- InSb$_{4}$ScSr$_{3}$ (space group C2): r2SCAN E$_{form}$ -1.03 eV atom⁻¹
- FeNb5O14 (space group P-1): r2SCAN E$_{form}$ -2.70 eV atom⁻¹
- OPtSn (space group P$\bar{1}$): r2SCAN+rVV10 E$_{form}$ -1.14 eV atom⁻¹
- BaSnMoO6 (space group C2/m): r2SCAN E$_{form}$ -2.23 eV atom⁻¹
- thorium monoarsenide (space group Fm$\bar{3}$m): r2SCAN+rVV10 E$_{form}$ -1.60 eV atom⁻¹
- Cu2ZrO3 (space group P1): r2SCAN E$_{form}$ -2.07 eV atom⁻¹
- Fe3Co3Ga2 (space group Pmmm): r2SCAN E$_{form}$ -0.16 eV atom⁻¹
- BiCuMn (space group P4/nmm): r2SCAN E$_{form}$ 0.10 eV atom⁻¹
- CoLa$_{2}$Sb$_{3}$ (space group P4mm): r2SCAN+rVV10 E$_{form}$ -0.89 eV atom⁻¹
- CuCoO(AsO4) (space group P-1): r2SCAN+U+rVV10 E$_{form}$ -1.15 eV atom⁻¹
- AgMnPd$_{4}$ (space group P4/mmm): r2SCAN E$_{form}$ -0.26 eV atom⁻¹
- HfSn3 (space group Cmmm): r2SCAN E$_{form}$ -0.14 eV atom⁻¹
- AgBSe$_{3}$Zn (space group I$\bar{4}$2d): r2SCAN+rVV10 E$_{form}$ -0.32 eV atom⁻¹
- ZnSeF6 (space group Pnma): r2SCAN+rVV10 E$_{form}$ -2.07 eV atom⁻¹
- beryllium nitride (space group R$\bar{3}$m): r2SCAN E$_{form}$ -0.55 eV atom⁻¹; vs experimental value: Be3N2 (Ia-3): formation enthalpy = -135.7 kcal/mol (298 K)
- Cl$_{6}$CoTh (space group C2/c): r2SCAN+U+rVV10 E$_{form}$ -1.94 eV atom⁻¹
- BaLu$_{2}$S$_{4}$ (space group Pnma): r2SCAN E$_{form}$ -2.43 eV atom⁻¹
- FeIn2Se3S (space group P1): r2SCAN+rVV10 E$_{form}$ -0.59 eV atom⁻¹
- Ni$_{4}$SiSr (space group Pnma): r2SCAN E$_{form}$ -0.27 eV atom⁻¹
- SiTe2 (space group P-3m1): vdW-DF-cx E$_{form}$ 0.03 eV atom⁻¹
- Ir$_{11}$Ru (space group P$\bar{3}$m1): r2SCAN E$_{form}$ -0.02 eV atom⁻¹
- BaSiBi2 (space group P21): r2SCAN E$_{form}$ -0.51 eV atom⁻¹
- N$_{2}$Nb$_{3}$ (space group P$\bar{3}$1m): r2SCAN E$_{form}$ -1.14 eV atom⁻¹
- La$_{2}$Sn$_{2}$Te (space group I4/mmm): r2SCAN E$_{form}$ -1.17 eV atom⁻¹